First-principles data

| crystal | space group | theory | result |
|---|---|---|---|
| In5Pd2Ti4 | P2/m | r²SCAN | N_3d(E_F) of Ti in states/(eV·Ti atom) 0.61; N_4d(E_F) of Pd in states/(eV·Pd atom) 0.16; N_5s(E_F) of In in states/(eV·In atom) 0.016; N_5p(E_F) of In in states/(eV·In atom) 0.10 |
| PdAu2Zn8 | Imm2 | r²SCAN | N_4d(E_F) of Pd in states/(eV·Pd atom) 0.12; N_5d(E_F) of Au in states/(eV·Au atom) 0.055; N_3d(E_F) of Zn in states/(eV·Zn atom) 0.005 |
| AlNiY2Si | Imm2 | r²SCAN | N_4d(E_F) of Y in states/(eV·Y atom) 0.78; N_3d(E_F) of Ni in states/(eV·Ni atom) 0.40; N_3p(E_F) of Al in states/(eV·Al atom) 0.24; N_3p(E_F) of Si in states/(eV·Si atom) 0.23 |
| Pd9V2Ti | P4/mmm | r²SCAN | N_3d(E_F) of Ti in states/(eV·Ti atom) 0.45; N_3d(E_F) of V in states/(eV·V atom) 1.60; N_4d(E_F) of Pd in states/(eV·Pd atom) 0.24 |
| Y3MnCo3 | C2/m | r²SCAN | N_4d(E_F) of Y in states/(eV·Y atom) 0.22; N_3d(E_F) of Mn in states/(eV·Mn atom) 0.17; N_3d(E_F) of Co in states/(eV·Co atom) 0.26 |
| LaCa3S4 | Cmmm | r²SCAN | N_3d(E_F) of Ca in states/(eV·Ca atom) 0.24; N_5d(E_F) of La in states/(eV·La atom) 0.90; N_4f(E_F) of La in states/(eV·La atom) 0.10; N_3p(E_F) of S in states/(eV·S atom) 0.033 |
| Ga4InBa3 | C2/m | r²SCAN | N_5d(E_F) of Ba in states/(eV·Ba atom) 0.50; N_5s(E_F) of In in states/(eV·In atom) 0.068; N_5p(E_F) of In in states/(eV·In atom) 0.62; N_4s(E_F) of Ga in states/(eV·Ga atom) 0.036; N_4p(E_F) of Ga in states/(eV·Ga atom) 0.40 |
| MgHf3Rh4 | R-3m | r²SCAN | N_5d(E_F) of Hf in states/(eV·Hf atom) 0.58; N_4d(E_F) of Rh in states/(eV·Rh atom) 0.72 |
| V3Ta2Ge | R-3m | r²SCAN | N_5d(E_F) of Ta in states/(eV·Ta atom) 0.58; N_3d(E_F) of V in states/(eV·V atom) 1.01; N_4s(E_F) of Ge in states/(eV·Ge atom) 0.024; N_4p(E_F) of Ge in states/(eV·Ge atom) 0.12 |
| HgRhLa | Cmcm | r²SCAN | N_5d(E_F) of La in states/(eV·La atom) 0.50; N_4f(E_F) of La in states/(eV·La atom) 0.060; N_4d(E_F) of Rh in states/(eV·Rh atom) 0.39; N_5d(E_F) of Hg in states/(eV·Hg atom) 0.011 |
| Y4Mg3Ir2 | P2/m | r²SCAN | N_4d(E_F) of Y in states/(eV·Y atom) 0.97; N_5d(E_F) of Ir in states/(eV·Ir atom) 0.30 |
| Ba8IrPtAu2 | P2/m | r²SCAN | N_5d(E_F) of Ba in states/(eV·Ba atom) 0.45; N_5d(E_F) of Ir in states/(eV·Ir atom) 0.12; N_5d(E_F) of Pt in states/(eV·Pt atom) 0.049; N_5d(E_F) of Au in states/(eV·Au atom) 0.014 |
| AuBi3 | P21/m | r2SCAN+rVV10 | N_5d(E_F) of Au in states/(eV·Au atom) 0.082; N_6s(E_F) of Bi in states/(eV·Bi atom) 0.022; N_6p(E_F) of Bi in states/(eV·Bi atom) 0.47 |
| GaInLaCa | F-43m | r²SCAN | N_3d(E_F) of Ca in states/(eV·Ca atom) 0.43; N_5d(E_F) of La in states/(eV·La atom) 0.67; N_4f(E_F) of La in states/(eV·La atom) 0.17; N_5s(E_F) of In in states/(eV·In atom) 0.045; N_5p(E_F) of In in states/(eV·In atom) 0.54; N_4s(E_F) of Ga in states/(eV·Ga atom) 0.059 |
| Rh4ScGe6 | I-42m | r²SCAN | N_3d(E_F) of Sc in states/(eV·Sc atom) 0.91; N_4d(E_F) of Rh in states/(eV·Rh atom) 0.41; N_4s(E_F) of Ge in states/(eV·Ge atom) 0.036; N_4p(E_F) of Ge in states/(eV·Ge atom) 0.26 |
| GaRh2LaGe | I4mm | r²SCAN | N_4p(E_F) of Ge in states/(eV·Ge atom) 0.32 |
| Ga2Rh2Sr3 | Pbcm | r²SCAN | N_4d(E_F) of Sr in states/(eV·Sr atom) 0.28; N_4d(E_F) of Rh in states/(eV·Rh atom) 0.32; N_4s(E_F) of Ga in states/(eV·Ga atom) 0.026; N_4p(E_F) of Ga in states/(eV·Ga atom) 0.60 |
| Ga3Rh | P4_2/mnm | r²SCAN | N_4d(E_F) of Rh in states/(eV·Rh atom) 0.18; N_4s(E_F) of Ga in states/(eV·Ga atom) 0.022; N_4p(E_F) of Ga in states/(eV·Ga atom) 0.12 |
| Al5AuPtSr | Imm2 | r²SCAN | N_4d(E_F) of Sr in states/(eV·Sr atom) 0.23; N_5d(E_F) of Pt in states/(eV·Pt atom) 0.16; N_5d(E_F) of Au in states/(eV·Au atom) 0.063; N_3p(E_F) of Al in states/(eV·Al atom) 0.23 |
| SrRh4Sb12 | Im-3 | r²SCAN | N_4d(E_F) of Sr in states/(eV·Sr atom) 0.25; N_4d(E_F) of Rh in states/(eV·Rh atom) 0.66; N_5s(E_F) of Sb in states/(eV·Sb atom) 0.12; N_5p(E_F) of Sb in states/(eV·Sb atom) 0.29 |
| PtCoMgSc | F-43m | r²SCAN | N_3d(E_F) of Sc in states/(eV·Sc atom) 0.47; N_3d(E_F) of Co in states/(eV·Co atom) 0.23; N_5d(E_F) of Pt in states/(eV·Pt atom) 0.063 |
| Ti3WCo2 | P4/mmm | r²SCAN | N_3d(E_F) of Ti in states/(eV·Ti atom) 0.67; N_5d(E_F) of W in states/(eV·W atom) 0.90; N_3d(E_F) of Co in states/(eV·Co atom) 0.29 |
| Ti2Mn3Ga | P63/mmc | r²SCAN | N_3d(E_F) of Ti in states/(eV·Ti atom) 1.15; N_3d(E_F) of Mn in states/(eV·Mn atom) 0.57; N_4s(E_F) of Ga in states/(eV·Ga atom) 0.035; N_4p(E_F) of Ga in states/(eV·Ga atom) 0.20 |
| Ti2Ba3O6 | I4/mmm | r2SCAN+U | N_5d(E_F) of Ba in states/(eV·Ba atom) 0.084; N_3d(E_F) of Ti in states/(eV·Ti atom) 0.57; N_2p(E_F) of O in states/(eV·O atom) 0.036 |